Simulation summary

- ZnZr$_2$Sn (I4/mmm): r²SCAN+SOC energy of formation -0.44 eV/atom
- SrAuGe$_3$ (I4mm): r2SCAN energy of formation -0.41 eV/atom
- ordered Hg$_{0.2}$Zn$_{0.8}$S$_{0.8}$Te$_{0.2}$ (R3m): r²SCAN+rVV10 energy of formation -0.71 eV/atom
- LaRuSn (P4/nmm): r2SCAN energy of formation -0.60 eV/atom
- Ca$_2$PdCuP$_2$ (P$\bar{6}$m2): rVV10 energy of formation -0.94 eV/atom
- NaRhO$_2$ (R3m): HSE06 energy of formation -1.30 eV/atom
- Cs$_2$Ag$_2$HfSe$_3$S (P1): HSE06 energy of formation -1.15 eV/atom
- BaSrCa2Zn (P4/mmm): PET-OMat-S (machine-learned potential) energy of formation -0.03 eV/atom